According to r²SCAN with HSE06 band edges, Pt on Zn's site in wurtzite ZnO [P63mc] (remark: spin-orbit coupling matters here, and is left out; less sure for a partly filled d or f shell; a charge may not be stable; an unsure finite-size correction; the host's gap may be too narrow) has a transition level above valence band (+3/+2) of 0.14 eV and a transition level below conduction band (+3/+2) of 2.40 eV.

At the HSE level, N_O in a-InGaZnO4 (O site coordinated by one Ga (1.86 Å), one In (2.17 Å) and two Zn (2.18, 2.19 Å) in the pristine host) (remark: a learned potential made the glass; not checked against measurements, and a related check on crystals missed; one site in one model) shows a transition level above valence band (+1/-1) of 2.04 eV.

According to HSE, the Y_i defect in Si (silicon) (lowest-energy structure taken separately for each charge) (remark: the spin is unsure) has a transition level above valence band (+1/0) of 0.93 eV, a pressure coefficient of the transition level's height above the valence band (+1/0) of -17 meV/GPa and a pressure coefficient of the transition level's depth below the conduction band (+1/0) of -1 meV/GPa.

According to r²SCAN with HSE06 band edges, the Au_i defect in GeSi3 [#115] (ordered phase of the alloy) (remark: a lower state may be missing; spin-orbit coupling matters here, and is left out; less sure for a partly filled d or f shell; a charge may not be stable; this method missed its lab check) has a transition level above valence band (+1/0) of 0.74 eV, a transition level below conduction band (+1/0) of 0.19 eV, a transition level above valence band (0/-1) of 0.90 eV and a transition level below conduction band (0/-1) of 0.02 eV.

In experiments on Ga2O3 (β, C2/m), the defect level below the conduction band is 17.5 meV (for Ge, donor). At the DD-RSH-CAM + a hydrogenic model with r²SCAN's band mass level, the Ge_Ga defect in α-gallium(III) oxide [#167] (remark: the host's gap may be too wide; this method missed its lab check) shows a transition level above valence band (+1/0) of 5.89 eV and a transition level below conduction band (+1/0) of 0.02 eV.

At the G₀W₀@r²SCAN + r²SCAN+rVV10 relaxation energies level, the Si_i defect in h-boron nitride (remark: a lower state may be missing; a charge may not be stable; an unsure finite-size correction; the host's gap may be too narrow; not converged with the cell's size; not checked against measurements) shows a transition level above valence band (-2/-3) of 6.12 eV.

At the HSE level, the Se_O defect in bixbyite indium(III) oxide [#206] (remark: an unsure finite-size correction; the carriers may be the host's own; a charge may not be stable; the host's gap may be too narrow) shows a transition level above valence band (+6/+4) of 0.60 eV and a transition level below conduction band (+6/+4) of 2.01 eV.

According to r²SCAN+rVV10 with spin–orbit coupling, substitutional Mo on the S site in freestanding 2H-WS2 monolayer (remark: such values missed their lab check) has a transition level above valence band (+1/0) of 0.09 eV, a transition level below conduction band (+1/0) of 1.62 eV, a transition level relative to the vacuum level (+1/0) of -5.63 eV, a transition level above valence band (0/-1) of 1.30 eV, a transition level below conduction band (0/-1) of 0.41 eV and a transition level relative to the vacuum level (0/-1) of -4.42 eV.

At the r²SCAN level, the (Ge_Al + v_Al) complex in AlN (aluminum nitride) (lowest-energy structure taken separately for each charge) (remark: not checked against measurements) shows a transition level above valence band (0/-1) of 1.54 eV, a pressure coefficient of the transition level's height above the valence band (0/-1) of 1 meV/GPa and a pressure coefficient of the transition level's depth below the conduction band (0/-1) of 41 meV/GPa.

According to HSE, the Y_Be defect in alpha-beryllia (remark: the host's gap may be too narrow; this method missed its lab check) has a transition level above valence band (0/-1) of 8.23 eV, a transition level below conduction band (0/-1) of 1.34 eV, a transition level above valence band (-1/-2) of 8.54 eV, a transition level below conduction band (-1/-2) of 1.02 eV, a transition level above valence band (-2/-3) of 8.78 eV and a transition level below conduction band (-2/-3) of 0.79 eV.

At the DD-r²SCAN level, interstitial H next to interstitial H in alpha-Al2O3 [R-3c] (in its lowest form at each charge) (remark: not checked against measurements) shows a transition level above valence band (+2/0) of 5.15 eV, a pressure coefficient of the transition level's height above the valence band (+2/0) of -10 meV/GPa and a pressure coefficient of the transition level's depth below the conduction band (+2/0) of 60 meV/GPa.

At the DD-PBE0 on r²SCAN geometries level, Bi_i in amorphous SiO2 (mean over the most stable site of each cell) (remark: not checked against measurements; a learned potential made the glass) shows a transition level above valence band (+3/+2) of 2.97 eV, a transition level above valence band (+2/+1) of 4.08 eV, a transition level above valence band (+1/0) of 5.63 eV and a transition level above valence band (0/-1) of 8.42 eV.

At the HSE level, the Si_i defect in baddeleyite-type hafnia (remark: a lower state may be missing; the host's gap may be too narrow; this method missed its lab check) shows a transition level above valence band (+4/+2) of 3.30 eV, a transition level below conduction band (+4/+2) of 2.38 eV, a transition level above valence band (+2/0) of 4.65 eV and a transition level below conduction band (+2/0) of 1.04 eV.

At the DD-r²SCAN level, the (v_Al + v_O) complex in rhombohedral perovskite LAO (lowest-energy structure taken separately for each charge) (remark: not checked against measurements) shows a transition level above valence band (-2/-3) of 5.28 eV.

According to HSE, the Au_i defect in 4H-silicon carbide [#186] (remark: a lower state may be missing; spin-orbit coupling matters here, and is left out; less sure for a partly filled d or f shell; the host's gap may be too narrow; the guest may have taken a host atom's site; this method missed its lab check) has a transition level above valence band (+2/+1) of 0.55 eV and a transition level below conduction band (+2/+1) of 2.59 eV.

According to DD-RSH-CAM, the Cr_Li defect in ferroelectric LN [#161] (remark: less sure for a partly filled d or f shell; this method missed its lab check) has a transition level above valence band (+4/+2) of 1.55 eV, a transition level below conduction band (+4/+2) of 4.74 eV, a transition level above valence band (+2/+1) of 4.99 eV and a transition level below conduction band (+2/+1) of 1.31 eV.

According to DD-r²SCAN, the Na_Ga defect in GaN (gallium(III) nitride) (overall spin moment 1 μB when the defect charge is -1, 0 μB when it is -2) has a transition level above valence band (-1/-2) of 1.54 eV and a transition level below conduction band (-1/-2) of 2.15 eV.

According to dielectric-dependent range-separated hybrid r²SCAN, substitutional Cr on the W site in freestanding 2H-WSe2 monolayer (remark: such values missed their lab check) has a transition level above valence band (0/-1) of 1.82 eV, a transition level below conduction band (0/-1) of 0.76 eV, a transition level relative to the vacuum level (0/-1) of -3.95 eV, a transition level above valence band (-1/-2) of 2.76 eV, a transition level below conduction band (-1/-2) of -0.19 eV and a transition level relative to the vacuum level (-1/-2) of -3.00 eV.

At the r²SCAN with HSE06 band edges level, the Ag_i defect in cubic yttria (remark: a lower state may be missing; less sure for a partly filled d or f shell; the carriers may be the host's own; the host's gap may be too narrow) shows a transition level above valence band (+2/+1) of 1.03 eV and a transition level below conduction band (+2/+1) of 4.62 eV.

At the r²SCAN+rVV10 with HSE06 band edges level, the H_i defect in In3AlAs4 [#215] (ordered phase of the alloy) (remark: a lower state may be missing; spin-orbit coupling matters here, and is left out) shows a transition level above valence band (+1/-1) of 0.83 eV and a transition level below conduction band (+1/-1) of 0.20 eV.

At the dielectric-dependent range-separated hybrid r²SCAN level, free-standing single layer of 1T-SnSe2 with one adsorbed hydrogen atom (remark: depends on the cell's size; such values missed their lab check) shows a transition level above valence band (0/-1) of 2.01 eV, a transition level below conduction band (0/-1) of 0.35 eV and a transition level relative to the vacuum level (0/-1) of -5.03 eV.

According to G₀W₀@r²SCAN + r²SCAN relaxation energies, the S_N defect in alpha-silicon nitride (6c Wyckoff site, 3 Si neighbors, mean distance 1.73 Å) (remark: a charge may not be stable; the host's gap may be too narrow; not converged with the cell's size; not checked against measurements) has a transition level above valence band (-1/-2) of 5.79 eV.

At the DD-PBE0 on r²SCAN geometries level, Mg_i in amorphous LaAlO3 (mean over the most stable site of each cell) (remark: not checked against measurements; a learned potential made the glass; charge or spin leaves the guest in some cells; a charge between them is left out, as it didn't stay on the guest) shows a transition level above valence band (+2/0) of 5.29 eV.

At the dielectric-dependent range-separated hybrid r²SCAN level, free-standing single layer of 1T-PtSe2 with one adsorbed carbon atom (remark: the same atoms are lower as another defect; such values missed their lab check) shows a transition level above valence band (+1/0) of 0.85 eV, a transition level below conduction band (+1/0) of 1.62 eV, a transition level relative to the vacuum level (+1/0) of -5.59 eV, a transition level above valence band (0/-1) of 1.94 eV, a transition level below conduction band (0/-1) of 0.54 eV and a transition level relative to the vacuum level (0/-1) of -4.50 eV.